Simulation summary

Calculations on cobalt gold oxide (CoAuO₂) (R-3m, No. 166) with r²SCAN+U yield a hole polaron mass of 0.60 m_e.
Calculations on Sr₅Bi₂Te₂S₆ (P-3m1, No. 164) with r²SCAN+rVV10 and r²SCAN yield a hole polaron mass of 4.0 m_e.
With r²SCAN+rVV10 and r²SCAN, we obtain for Nb3TeI7 (P3m1) a hole polaron mass of 3.6 m_e.
With r²SCAN+rVV10 and r²SCAN, we obtain for Ag₂In₂TeSe₃ (C2, No. 5) a hole polaron mass of 0.30 m_e.
With r²SCAN+rVV10 and r²SCAN, we obtain for silver zinc indium selenide (AgZnInSe₃) (Cm, No. 8) a hole polaron mass of 0.95 m_e.
With r²SCAN+rVV10 and r²SCAN, we obtain for Cd₂Sn₂SbP₃ (C2, No. 5) a hole polaron mass of 0.28 m_e.
With r2SCAN meta-GGA, we obtain for Sr3Al2N4 (C2/c) a hole polaron mass of 2.9 m_e.
With r2SCAN meta-GGA, we obtain for erbium copper sulfide (ErCuS₂) (Pnma, No. 62) a hole polaron mass of 1.2 m_e.
Calculations on yttrium copper sulfide (YCuS₂) (P2/m, No. 10) with r2SCAN meta-GGA yield a hole polaron mass of 1.0 m_e.
With r2SCAN meta-GGA, we obtain for α-cristobalite silicon dioxide a hole polaron mass of 6.9 m_e.
Calculations on SrIn2N2 (P63/mmc) with r2SCAN meta-GGA yield a hole polaron mass of 0.47 m_e.
Calculations on silver zinc gallium sulfide (AgZn₃GaS₅) (P1, No. 1) with r2SCAN meta-GGA yield a hole polaron mass of 2.0 m_e.